Computed values

According to DFT (PBE), an isolated sheet of Re₃S₄Se₂ (on the lattice of W3S4Se2) has a mean nearest-neighbour (NN) spacing of 2.412 Å, a height difference Δz between the highest and lowest atoms of 3.423 Å and an average of the 6 shortest interatomic distances from the Re site of 2.457 Å.
According to DFT (PBEsol), Co₃NiCu (#160) (+1.6% uniaxial strain along [0001], other dimensions held) has a mean nearest-neighbour (NN) spacing of 2.442 Å, a minimum first-shell coordination distance d_min of Cu of 2.453 Å and a maximum first-shell bond length around copper of 2.563 Å.
According to PBE+D3(BJ), WMo₃S₈ (#25) (+2% biaxial strain in the (010) plane, other dimensions held) has a mean nearest-neighbour (NN) spacing of 2.414 Å, a minimum first-shell coordination distance d_min of Mo of 2.414 Å and a maximum first-shell bond length around molybdenum of 2.423 Å.
According to DFT (PBEsol), Li₈HfO₆ (#148) (+2.4% biaxial strain in the (11-20) plane, other dimensions held) has a mean nearest-neighbour (NN) spacing of 1.954 Å, a minimum first-shell coordination distance d_min of O of 1.894 Å and a maximum first-shell bond length around oxygen of 2.474 Å.
According to PBE+D3(BJ), AuGaSSe (#160) (on the lattice of InGaSSe) has a mean nearest-neighbour (NN) spacing of 2.462 Å and an average of the 4 shortest interatomic distances from the Au site of 2.504 Å.
At the DFT (PBEsol) level, Ga₂AsSb (#160) (on the lattice of Al2AsSb) shows a mean nearest-neighbour (NN) spacing of 2.525 Å and an average of the 4 shortest interatomic distances from the Ga site of 2.565 Å.
At the DFT (PBEsol) level, Cd₂ZnS₂Se (#44) (+3% uniaxial strain along [100], other dimensions held) shows a mean nearest-neighbour (NN) spacing of 2.432 Å, a minimum first-shell coordination distance d_min of Zn of 2.333 Å and a maximum first-shell bond length around zinc of 2.494 Å.
According to DFT (PBE), an isolated sheet of W₂SSe₃ has a mean nearest-neighbour (NN) spacing of 2.525 Å, a height difference Δz between the highest and lowest atoms of 3.842 Å, a length of lattice vector a of 3.280 Å, a lattice parameter b of 11.71 Å and an average of the 6 shortest interatomic distances from the W site of 2.553 Å.
According to DFT-LDA, an isolated sheet of Ti₂SSe₃ (+1.5% uniaxial strain in its plane, at right angles to a shortest lattice vector, other dimensions held) has a mean nearest-neighbour (NN) spacing of 2.446 Å, a height difference Δz between the highest and lowest atoms of 3.109 Å, a minimum first-shell coordination distance d_min of Se of 2.508 Å and a maximum first-shell bond length around selenium of 2.535 Å.
According to DFT (PBE), Hf₂TiCN₂ (#44) (on the lattice of Hf2ZrCN2) has a mean nearest-neighbour (NN) spacing of 2.262 Å and an average of the 6 shortest interatomic distances from the Ti site of 2.294 Å.
At the DFT (PBEsol) level, an isolated sheet of SnGe₂TeS₂Se₃ shows a mean nearest-neighbour (NN) spacing of 2.528 Å, a height difference Δz between the highest and lowest atoms of 3.433 Å, a length of lattice vector a of 3.583 Å, a lattice parameter b of 19.04 Å and an average of the 6 shortest interatomic distances from the Ge site of 2.578 Å.
At the DFT (PBE) level, Li₂AuCuCd₄ (#160) (on the lattice of Li2AuAgCd4) shows a mean nearest-neighbour (NN) spacing of 2.799 Å and an average of the 14 shortest interatomic distances from the Cu site of 3.088 Å.
At the DFT (PBEsol) level, a sheet of SnSe (on the lattice of GeSe) shows a mean nearest-neighbour (NN) spacing of 2.721 Å, a height difference Δz between the highest and lowest atoms of 3.401 Å and an average of the 5 shortest interatomic distances from the Sn site of 2.875 Å.
At the DFT (PBE) level, Hg₂Ga (#189) (on the lattice of Ag2Ga) shows a mean nearest-neighbour (NN) spacing of 2.789 Å and an average distance from the Hg site to the atoms in its nearest-neighbour shell of 2.941 Å.
According to DFT (PBEsol), InAlN2 (P3m1) (on the lattice of GaAlN2) has a mean nearest-neighbour (NN) spacing of 1.866 Å and an average of the 4 shortest interatomic distances from the In site of 2.005 Å.
According to rev-vdW-DF2, SnGe₇Se₈ (#8) (+2% uniaxial strain along [100], other dimensions held) has a mean nearest-neighbour (NN) spacing of 2.604 Å, a minimum first-shell coordination distance d_min of Sn of 2.797 Å and a maximum first-shell bond length around tin of 2.812 Å.